melt-quenched amorphous Si₀.₅Ca₀.₄P₀.₁O₁.₆₅ by DFT (r2SCAN) (remark: a learned potential made the glass) → static dielectric constant ε_0 7.33
amorphous Ta62Ba30Sr8 oxide by DFT (r2SCAN) (remark: a learned potential made the glass) → static dielectric constant ε_0 15.5
melt-quenched amorphous Ta₀.₅₂Si₀.₃₃Nb₀.₁₅O₂.₃₃₅ by DFT (r2SCAN) (remark: a learned potential made the glass) → static dielectric constant ε_0 12.8
melt-quenched amorphous Ge₁₇S₅₅Te₂₈ by DFT (r2SCAN) (remark: a learned potential made the glass) → static dielectric constant ε_0 10.6
melt-quenched amorphous Si₀.₆₆P₀.₂₈Al₀.₀₆O₂.₁₁ by DFT (r2SCAN) (remark: a learned potential made the glass) → static dielectric constant ε_0 4.04
amorphous Sn49Zn26Al18In7 oxide by DFT (r2SCAN) (remark: a learned potential made the glass) → static dielectric constant ε_0 14.1
amorphous Hf77Al12La11 oxynitride with 24% N by DFT (r2SCAN) (remark: a learned potential made the glass) → static dielectric constant ε_0 20.6
melt-quenched amorphous Sn₀.₃₅Si₀.₃In₀.₂Mg₀.₁₅O₁.₇₅ by DFT (r2SCAN) (remark: a learned potential made the glass) → static dielectric constant ε_0 10.8
amorphous As37Se63 by DFT (r2SCAN) (remark: a learned potential made the glass) → static dielectric constant ε_0 10.2
amorphous Si70B16Mg14 oxynitride with 69% N by DFT (r2SCAN) (remark: a learned potential made the glass) → static dielectric constant ε_0 7.48
melt-quenched amorphous Sn₀.₄₉Zn₀.₄₄In₀.₀₇O₁.₅₂₅ by DFT (r2SCAN) (remark: a learned potential made the glass) → static dielectric constant ε_0 15.4
melt-quenched amorphous Zr₀.₅₇Sc₀.₃₅Sr₀.₀₈O₁.₇₄₅ by DFT (r2SCAN) (remark: a learned potential made the glass) → static dielectric constant ε_0 21.6
melt-quenched amorphous H₁₄N₃₄O₈Si₄₄ (2.745 g/cm3) by DFT (r2SCAN) (remark: a learned potential made the glass) → static dielectric constant ε_0 9.13
amorphous Al52Ti25Si23 oxide by DFT (r2SCAN) (remark: a learned potential made the glass) → static dielectric constant ε_0 10.2
melt-quenched amorphous Si₀.₇₅Zr₀.₁₇B₀.₀₈O₁.₉₆ by DFT (r2SCAN) (remark: a learned potential made the glass) → static dielectric constant ε_0 5.11
melt-quenched amorphous As₄₈In₁₇Se₃₅ by DFT (r2SCAN) (remark: a learned potential made the glass) → static dielectric constant ε_0 17.1
amorphous Sn76Zn13Ge11 oxide by DFT (r2SCAN) (remark: a learned potential made the glass) → static dielectric constant ε_0 13.9
melt-quenched amorphous Se₃₇Si₃₁Te₃₂ by DFT (r2SCAN) (remark: a learned potential made the glass) → static dielectric constant ε_0 7.53
amorphous Si83Mg17 oxide by DFT (r2SCAN) (remark: a learned potential made the glass) → static dielectric constant ε_0 4.65
amorphous Zn44Si29In27 oxide by DFT (r2SCAN) (remark: a learned potential made the glass) → static dielectric constant ε_0 11.1
amorphous In54Zn34Si6Sn6 oxide by DFT (r2SCAN) (remark: a learned potential made the glass) → static dielectric constant ε_0 14.0
melt-quenched amorphous In₀.₅₉Al₀.₃₃Si₀.₀₈O₁.₅₄ by DFT (r2SCAN) (remark: a learned potential made the glass) → static dielectric constant ε_0 12.4
amorphous Ge21S79 by DFT (r2SCAN) (remark: a learned potential made the glass) → static dielectric constant ε_0 5.34
melt-quenched amorphous Hf₀.₇₃Y₀.₁₆La₀.₁₁O₁.₈₆₅ by DFT (r2SCAN) (remark: a learned potential made the glass) → static dielectric constant ε_0 19.1